- tetragonal Sc$_{2}$PdSi$_{2}$(100) surface in P4/mbm, 6.3 Å thick film: HSE06 density of states within about 0.2 eV of the Fermi level 0.529 states/eV per atom
- Sr4PbSe5 in I4/m, (100) surface, 19.6 Å film: PBEsol+D3 calculated smallest direct gap 2.015 eV
- orthorhombic BaMg$_{2}$MnSe$_{4}$ in Cmcm: PBEsol+DMFT largest lasting moment of a d shell in the paramagnet 4.721 μB, largest instantaneous moment of a d shell 4.750 μB
- hexagonal Ni$_{5}$Al(10$\bar{1}$0) surface in P$\bar{6}$2m, 7.4 Å thick film: r2SCAN net moment 0.5 μB/atom
- orthorhombic Ag$_{2}$CdSiSe$_{2}$Te$_{2}$(110) surface in Fmm2, 15.1 Å thick film: PBEsol calculated smallest direct gap 1.048 eV
- tetragonal Y$_{2}$InSn$_{2}$(100) surface in P4/mbm, 11.6 Å thick film: r2SCAN (remark: doubtful) density of states within about 0.2 eV of the Fermi level 0.422 states/eV per atom
- hexagonal BaRh$_{2}$In in P6$_{3}$/mmc: PET-OMat-S (machine-learned potential) lowest optical phonon at the zone centre (negative if imaginary) 22.62 cm⁻¹
- Ag2MnSnS4 in I-42m, Co substituting for Ag, 1 in 8: HSE06 (remark: doubtful: it includes the strain energy of another functional's geometry) substitution energy -0.1 eV